Computed values

Sc$_{2}$AlNbO$_{7}$ in Cm by PBEsol => cell volume per atom 13.0 A^3/atom
B$_{8}$P$_{2}$As$_{2}$BiSb$_{3}$ in Pm by r²SCAN => cell volume per atom 15.7 A^3/atom